BaSr5Sn3 (Imm2) was studied in PBE, where its total magnetic moment per atom equals 0.0 μB per atom.
yttrium oxyhydroxide (P63mc) was studied in r2SCAN+rVV10, where its mean atomic volume equals 11 Å³/atom.